With DFT (r2SCAN), we obtain for a neutral Li interstitial in Al3N2As [P3m1] (36-atom cell) a density of states within about 0.4 eV of the Fermi level of 0.096 states/eV per atom.
With DFT (r2SCAN), we obtain for a neutral Al-on-Ni antisite (next to 3 Al, 4 Hf and 4 Ni) in Hf2Ni3CuAl2 [P3m1] (32-atom cell) a density of states within about 0.4 eV of the Fermi level of 0.443 states/eV per atom.
Calculations on a manganese atom occupying a titanium lattice site (Mn_Ti) (site 1 of 4) in Ti8CN4 [P-4m2, #115] (1-in-16 replacement) with HISS (remark: doubtful: the cell isn't fully relaxed) yield a density of states within about 0.4 eV of the Fermi level of 0.266 states/eV per atom, a spin polarisation near the Fermi level of -5.77 %, a net spin moment of the cell of 3.485 μB and a largest spin moment on one atom of 4.032 μB.
With DFT-PBEsol, we obtain for a neutral vacant palladium site (Va_Pd) (next to 6 Pd and 6 Pt) in Pt4Pd3 [Immm, #71] (calculated in a cell of 35 atoms) a density of states within about 0.4 eV of the Fermi level of 1.560 states/eV per atom.
Calculations on a zirconium atom occupying an yttrium lattice site (Zr_Y) in YScAg4 [P4/mmm, #123] (1-in-4 replacement) with optPBE-vdW yield a density of states within about 0.4 eV of the Fermi level of 0.466 states/eV per atom.
With DFT (r2SCAN), we obtain for a lead atom occupying a silver lattice site (Pb_Ag) in PtAg [Pmmn, #59] (1-in-16 replacement) a density of states within about 0.4 eV of the Fermi level of 0.418 states/eV per atom.
Calculations on Na substituting for Hf (site 3 of 3) in Hf5Ti2C7 [P-1] (1 in 10) with DFT-PBEsol yield a density of states within about 0.4 eV of the Fermi level of 0.267 states/eV per atom.
With vdW-DF3-opt1, we obtain for Hf2CN [R3m, #160] a density of states within about 0.4 eV of the Fermi level of 0.335 states/eV per atom.
Calculations on a neutral native nitrogen interstitial (N_i) in ordered Hf0.5Ti0.5N [P63/mmc, #194] (calculated in a cell of 32 atoms) with hybrid DFT (HSE06) yield a density of states within about 0.4 eV of the Fermi level of 0.108 states/eV per atom.
Calculations on Si4CSn2Ge [Cm, #8] with hybrid DFT (HSE06) yield a density of states within about 0.4 eV of the Fermi level of 0.133 states/eV per atom.
With DFT (LDA), we obtain for Mo3VS2Se6 [Pm, #6] a density of states within about 0.4 eV of the Fermi level of 0.319 states/eV per atom.
With DFT (r2SCAN), we obtain for LaScAl2 [P4/mmm, #123] a density of states within about 0.4 eV of the Fermi level of 0.570 states/eV per atom.